Computed values

formula; symmetry; system; functional; separation of the germanium–gallium neighbours most extended by the load when sheared to 0% strain [Å]; separation of the germanium–gallium neighbours most extended by the load when sheared to 1.4% strain [Å]; separation of the germanium–gallium neighbours most extended by the load when sheared to 3.5% strain [Å]; separation of the germanium–gallium neighbours most extended by the load when sheared to 7% strain [Å]; separation of the germanium–gallium neighbours most extended by the load when sheared to 10.5% strain [Å]; separation of the germanium–gallium neighbours most extended by the load when sheared to 14% strain [Å]
germanium; Fd3̄m; ordered alloy with gallium at a site fraction x = 1/16 on the germanium sublattice, neutral Ge15Ga cell of symmetry F-43m, in shear on (111) along [11-2], other stresses relaxed; r2SCAN meta-GGA; 2.431; 2.432; 2.436; 2.441; 2.450; 2.459